First-principles data

| formula | space group | system | functional | remark | result |
|---|---|---|---|---|---|
| ZrN | Fm-3m | Ru hopping between interstitial positions | optB86b-vdW on r2SCAN geometries | not checked against measurements | E_m (3D) 0.20 eV; solution energy at the highest saddle point, relative to bulk Ru 8.81 eV |
| Σ35 (513)[11-2] symmetric tilt grain boundary in CsCl-type NiAl | - | - | DFT-PBEsol | not checked against measurements; the cut leaves faces that lie above the crystal's plain ones | separation energy 3.36 J/m2 |
| the reaction Ni(CO)4(g) → Ni(s) + 4 CO(g) | - | - | r2SCAN+rVV10//rev-vdW-DF2 | this method missed its lab check, putting depositions too far uphill | electronic energy of reaction 2.96 eV; Gibbs free energy change at 200 °C for gaseous reactants and products each at 1 bar 0.81 eV; Gibbs free energy change at 300 °C for gaseous reactants and products each at 1 bar 0.40 eV; Gibbs free energy change at 400 °C for gaseous reactants and products each at 1 bar 0.00 eV |
| monoclinic (P21/c) ZrO2 with V on 12.5% of the cation sites and compensating vacancies on 3.12% of the cation sites | - | stress-free, one quasi-random Zr27V4O64 cell | r2SCAN+rVV10 | - | mean Z* of V 5.14 e; mean Z* of Zr 5.40 e; mean Z* of O -2.60 e |
| ZnGaInO4 | P2/m | interstitial H atom next to a vacant Zn site, with its cations ordered, net spin 1 μB at charge +2 and 0 μB at charge +1 | HISS | such values missed their lab check | photoluminescence linewidth at 0 K for recombination of a conduction-band electron with the defect in charge state +2 0.53 eV |
| electron-attachment-induced cleavage of vapor-phase SiFClBrI into neutral SiFClI and the atomic bromine anion | - | - | CCSD(T)//ωB97X-D3(BJ) | not checked against measurements | thermodynamic energy threshold E_thr at 0 K 0.64 eV |
| 1,2,4-triazole adsorbed on Si(100)-(2×1), with one Cl on each dimer atom | - | coverage 0.85 per nm², intact | r2SCAN+rVV10 | - | E_def,surf 0.00 eV; molecular deformation energy on adsorption 0.00 eV; interaction energy of the deformed adsorbate and surface -0.28 eV; non-local dispersion part of the adsorption energy -0.17 eV |
| the reaction Ir(CH2CHCHCH2)(Cp)* → Ir(CH2CHCCH2)(Cp)* + H* on Ir(111) | - | - | rev-vdW-DF2 | this method puts whole depositions too far uphill | reaction energy for separately adsorbed reactants and products -3.19 eV |